Within HISS, a N-on-O substitution in monoclinic zirconia (O site in a shell of 3 Zr, mean radius 2.09 Å, charge states +5 and +4 with net moments of 0 μB and 1 μB respectively) (remark: it has rearranged away from the named sites; an unsure charge correction; this method missed its lab check) is found to have a transition level (+4/+5) above E_v of 1.19 eV and a transition level (+4/+5) below E_c of 4.94 eV.

Within r2SCAN+rVV10, the etch step *TaF3 + *F → TaF4(g) (the Ta is an adatom, and takes F from the terrace) on Ta(110) with its terrace covered by 3.3 F per nm² (1.23 nm² supercell) (remark: not checked against measurements; a lower path may exist) is found to have a barrier height measured from the initial state of the reaction path of 0.83 eV and a transition-state energy relative to the adsorbed products of 0.60 eV.

the aqueous conversion of [Sr(C6H6O7)(H2O)6] (dodecahedral, singlet, ligand bound by 2 carboxyl O, protonated at alcohol O and carboxyl O) to [Sr(C6H6O7)(H2O)7] (dodecahedral, singlet, ligand bound by 1 carboxyl O, protonated at alcohol O and carboxyl O) (balanced by liquid water; ligand, in any protonation state: citrate) was studied in LC-ωPBE-D3(BJ)/SMD//B3LYP-D4 with no outer waters (remark: not checked against measurements), where its standard ΔG at 25 °C equals 9.5 kJ mol⁻¹.

A Ti-on-Mo substitution in 2H-molybdenum disulfide (space group P63/mmc) (N↑ − N↓ equivalent to 1 μB at q = -1 and 0 μB at q = -2) was studied in HISS (remark: an unsure charge correction; such values missed their lab check), where its E_rel (q = -1, from the q = -2 geometry) equals 0.03 eV, its Huang–Rhys factor in charge state -1, starting from the geometry of charge state -2 equals 1.2, its effective mode energy in charge state -1, one-dimensional -1/-2 configuration coordinate equals 26 meV, its E_rel (q = -2, from the q = -1 geometry) equals 0.05 eV, its Huang–Rhys factor in charge state -2, starting from the geometry of charge state -1 equals 1.6 and its effective mode energy in charge state -2, one-dimensional -1/-2 configuration coordinate equals 28 meV.

Within ωB97X-D3(BJ), gaseous Mo(HCOO)F4 is found to have a μ of 2.57 D.

the second transition state of water attack on the SiGe model cluster Si(OH)F2-GeH3 in aqueous solution (Si–Ge cleavage pathway) (3 further explicit waters, in pure water, associative path; at this point: Si-Ge breaks) was studied in B3LYP-D4/C-PCM, where its silicon–germanium separation along the bond to the leaving group equals 3.332 Å and its imaginary frequency magnitude equals 82 1/cm.

Within HSE06 on r2SCAN geometries, an O atom (bonded to 4 In; 2.83 Å from the defect) at interstitial H (charge -1; as a hydroxyl; nearest metals Ga at 2.3 Å, In at 2.7 Å, In at 2.8 Å, In at 2.9 Å and In at 3.1 Å) in amorphous indium-gallium oxide (3:1 In:Ga) (remark: such values missed their lab check; a learned potential made the glass; metals trap two of the electrons, and in HSE06 such forms are almost never as stable as charge +1; includes a lasting rearrangement of the glass) is found to have a ¹⁷O NMR quadrupolar coupling parameter C_Q of 2.48 MHz.

Within optB88-vdW//rev-vdW-DF2, the reaction Ru(acac)3* → Ru(acac)2* + acac* on Al-terminated RuAl(100) precovered with 4.3 C2H5 per nm² (1.61 nm² cell, acac: acetylacetonate) (remark: the same calculation in rev-vdW-DF2 missed its lab check on clean surfaces' barriers; a lower path may have been missed; only an estimate, as no saddle converged) is found to have an activation energy (E_a) relative to the adsorbed reactant state of 1.89 eV and an E_a,app (from the gas-phase reactant) of 0.59 eV.

A complex of a Ti-on-Si substitution and a Cl-on-C substitution in 4H-silicon carbide (4H polytype, charge -1, spin 1, on the quasi-cubic site of C and the quasi-cubic site of Si, about Cs symmetry, nucleus: Cl with 2 Si at 2.22 Å and 1 Ti at 2.37 Å, part of the defect, 2.37 Å from the atom with the most spin) was studied in PBEsol on HSE06 geometries (remark: the isotropic part lacks core polarization; in a test radical the isotropic part was over 25% off the all-electron value), where its ³⁵Cl isotropic hyperfine coupling constant equals 1.99 MHz and its b(³⁵Cl) (with A∥ = a + 2b) equals 0.23 MHz.

An O atom (bonded to 1 In, 1 Ga and 1 Zn at 1.88 to 2.04 Å) in amorphous mixed oxide of indium, gallium and zinc in the atomic proportions 1:4:1 (non-defective cell, melt-quench realization 7) was studied in HSE06 on r2SCAN geometries (remark: such values missed their lab check; a learned potential made the glass), where its ¹⁷O NMR quadrupolar coupling parameter C_Q equals 4.48 MHz.

Within r²SCAN, an O atom (bonded to 1 In and 2 Ga; 2.96 Å from the defect) at an O vacancy (charge +2; the missing O was bonded to 1 In and 2 Ga; nearest metals Ga at 1.7 Å, Ga at 2.3 Å, In at 2.5 Å, Ga at 3.0 Å and Ga at 3.2 Å) in amorphous indium-gallium oxide (1:5 In:Ga) (remark: such values missed their lab check; a learned potential made the glass) is found to have a ¹⁷O NMR quadrupolar coupling parameter C_Q of 5.80 MHz and a quadrupolar asymmetry of 0.75.

A Ga atom (bonded to 4 O; 3.79 Å from the defect) at an O vacancy holding two H (charge +2; as one H on metal and a hydroxyl; the missing O was bonded to 1 Ga and 3 Zn; nearest metals Ga at 1.7 Å, Zn at 2.1 Å, Zn at 2.1 Å, Zn at 2.3 Å and Zn at 3.4 Å) in amorphous gallium-zinc oxide (1:5 Ga:Zn) was studied in LAK on r2SCAN geometries (remark: such values missed their lab check; a learned potential made the glass), where its C_Q (e²qQ/h) of ⁷¹Ga equals 16.3 MHz.